Simulation summary

SrHfAs2 [R-3m] by DFT (r2SCAN) -> compression modulus 74 GPa
MgCo4(P2O7)4 [P1] by r2SCAN+U -> compression modulus 58 GPa
Sc3MnGa3Ge2 [P-62m] by DFT (r2SCAN) -> compression modulus 95 GPa
MnRu5Si4 [P4/mmm] by DFT (r2SCAN) -> compression modulus 251 GPa
half-Heusler ScRhTe by DFT (r2SCAN) -> compression modulus 121 GPa
Ti3Nb3Ge2Si [P-62m] by DFT (r2SCAN) -> compression modulus 172 GPa
RuSn [Pm-3m] by DFT (r2SCAN) -> compression modulus 192 GPa
Zr3Ru3SiP2 [P-62m] by DFT (r2SCAN) -> compression modulus 218 GPa
grossular garnet Ca3Al2Si3O12 by DFT (r2SCAN) -> compression modulus 171 GPa [expt.: bulk modulus 170.4 GPa (grossular, from measured single-crystal elastic constants)]
Sr4Mo3O10 [Immm] by r2SCAN+U -> compression modulus 162 GPa
Sc3Pd2In [P4/mmm] by DFT (r2SCAN) -> compression modulus 98 GPa
NbCoIr2 [Amm2] by DFT (r2SCAN) -> compression modulus 280 GPa